With rigid-ion Morse (force field), we obtain for monoclinic Ba2SrTi3O9 (No. 6) (+2.4% (001) biaxial strain) (remark: doubtful) an atomic volume of 12.9 Å3/atom.